Within TASK, a Ge dangling bond (backed by three O) with P in place of the Ge near the interface of GeO2 on Ge(001) (3.6 Å into the amorphous GeO2 from interface 2) (remark: one site in one model; shallow levels aren't counted) is found to have an equilibrium charge state for any Fermi level position in the Ge gap of 0.00 e.